Simulation summary

formula	space group	system	theory	remark	result
SbTe$_{2}$Se$_{6}$	P$\bar{3}$1m, #162	-	r2SCAN+rVV10, from the optical spectrum	-	conduction-electron plasma energy 2.47 eV
SrCa$_{2}$WN$_{4}$	Pbca, #61	-	r2SCAN with the gap of HSE06, with independent particles	-	n$_{max}$ at 532 nm 2.39
LiNiTiO$_{4}$	C2/c, #15	-	Boltzmann equation in r2SCAN+U	without scattering by spins	lattice thermal conductivity anisotropy κ$_{max}$/κ$_{min}$ at 300 K (r2SCAN+U, BTE) 1.73; r2SCAN+U BTE phonon thermal conductivity κ$_{ph}$ in the direction of poorest heat conduction at 300 K 6.57 W/mK; average κ$_{lat}$ (r2SCAN+U, 300 K) 8.18 W/mK
MgMo2O4	Fd-3m	(100) surface	r2SCAN+U	-	ionisation energy 4.00 eV
Zn$_{3}$Mo$_{2}$O$_{9}$	P2$_{1}$/m, #11	-	r2SCAN+U	-	density 4.31 g/cm3; energy relative to competing phases 13 meV/atom
MgGeAs2	I-42d	-	r2SCAN+rVV10	-	density 4.20 g/cm3; energy relative to competing phases 13 meV/atom; atomisation energy per atom 3.35 eV atom⁻¹
Nd7Pt3	P63mc	-	DFT (r2SCAN)	-	density 9.14 g/cm3; energy relative to competing phases -4 meV/atom; total DOS at the Fermi energy 1.09 per eV per atom
Sr$_{3}$Sc$_{2}$Ge$_{3}$O$_{12}$ garnet	-	-	DD-RSH-CAM with spin-orbit coupling	-	theoretical band-gap energy 7.01 eV